Computed values

We ran PBEsol+DMFT on Ir2NiCuAl4 (Cmmm) and found that its maximum dynamically screened moment of a d shell in the paramagnetic state is 0.039 μ_B, its largest equal-time local magnetic moment of any d shell is 0.927 μ_B and its quasiparticle mass enhancement is 1.048.

When Ba3Al2WO9 (P-3m1) is calculated with HISS+SOC, the theoretical electronic band gap is 4.41 eV.

When Br<sub>6</sub>Ca<sub>2</sub>Pb (C2/m) (under biaxial strain of +2.4% in the (001) plane) is calculated with r2SCAN+rVV10, the theoretical direct band gap is 3.791 eV.

We ran PBEsol on ordered Cd<sub>0.8</sub>Zn<sub>0.2</sub>Se<sub>0.4</sub>Te<sub>0.6</sub> (R3m) and found that its VRH shear modulus G is 15.90 GPa, its aggregate Young's modulus Y (VRH) is 42.82 GPa, its elastic modulus C<sub>11</sub> is 71.28 GPa, its elastic modulus C<sub>12</sub> is 34.69 GPa and its elastic modulus C<sub>13</sub> is 31.73 GPa.

We ran r²SCAN on Sr4AsSbBr2 (P2/m) and found that its ρ<sub>calc</sub> is 4.172 g/cm^3, its avg. NN distance r<sub>NN</sub> is 3.188 angstrom, its cell parameter a is 7.902 angstrom, its lattice parameter b is 4.672 angstrom, its lattice parameter c is 8.114 angstrom and its ∠(a, c) of the conventional cell is 110.1 °.

When F (R-3m) is calculated with r2SCAN+D3(BJ) (remark: doubtful), the cell parameter a is 3.079 angstrom, the lattice parameter c is 10.52 angstrom, the ρ<sub>calc</sub> is 2.190 g/cm^3, the avg. NN distance r<sub>NN</sub> is 1.399 angstrom, the minimum first-shell distance around F is 1.399 angstrom and the d<sub>max</sub> from F to its first coordination shell is 1.399 angstrom. In the lab, F2 (solid) shows a density of 1.9 g/cm³.

When RbLiMoO4 (I-4) is calculated with PET-OMat-S+D3(BJ) (machine-learned potential), the lowest optical-branch frequency at the BZ center (negative for an imaginary mode) is 82.21 cm-1.

When CdS<sub>2</sub>TeZn<sub>2</sub> (Imm2) is calculated with PET-MAD-S 1.6 (machine-learned potential), the VRH shear modulus G is 23.99 GPa, the aggregate Young's modulus Y (VRH) is 63.34 GPa, the VRH Poisson's ratio is 0.320, the polycrystalline longitudinal sound velocity is 4.272 km/s, the isotropic aggregate V<sub>S</sub> is 2.196 km/s and the θ<sub>D</sub>^el is 253.1 K.

We ran r²SCAN on ordered In<sub>0.5</sub>Ga<sub>0.5</sub>P (Cmmm) (external pressure of 3 GPa) and found that its cell parameter a is 9.440 angstrom, its lattice parameter b is 9.928 angstrom, its lattice parameter c is 3.967 angstrom, its ρ<sub>calc</sub> is 4.404 g/cm^3, its avg. NN distance r<sub>NN</sub> is 2.382 angstrom and its minimum first-shell distance around In is 2.477 angstrom.

We ran PBEsol on ordered Sc<sub>0.5</sub>In<sub>0.25</sub>Al<sub>0.25</sub>N (R-3m) ([0001] axis strained uniaxially by +1%) and found that its theoretical direct band gap is 2.008 eV.

When GeTiV (P4/nmm) is calculated with HSE12, the theoretical electronic band gap is 0.00 eV.

We ran HSE06 on Nb<sub>2</sub>W<sub>3</sub> (R-3m) and found that its bulk modulus B<sub>0</sub> is 269 GPa.